compound, space group, case, theory, OH adsorption energy (HSE06) [eV]
(100)-oriented Tm2GeO5 surface, "P21/c, No. 14", -, the study of adsorption in HSE06 (starting from r²SCAN's structures), 2.25
nickel chromate (NiCrO4), "Cmcm, No. 63", "(011) surface, slab: large", the study of adsorption in HSE06 (starting from r²SCAN's structures), 1.88